Simulation summary

Compound, Space group, Case, Method, Remark, ZPL position for hole capture by a center of charge 0 [eV], Franck–Condon relaxation energy on hole trapping by the 0 charge state [eV], Average phonon energy for hole capture in charge state 0 [meV], "S (Huang–Rhys, lower bound) for h⁺ capture at q = 0", Classical activation barrier to radiationless hole capture at a centre of charge 0 [eV], "E_em (radiative h⁺ capture, initial charge 0) [eV]"
cubic BN, "F-43m, No. 216", Zr-on-B substitution (Zr_B), hybrid DFT (HSE06), not converged with the cell's size; this method missed its lab check on levels, 4.69, 0.55, 111, 5.0, 7.78, 4.14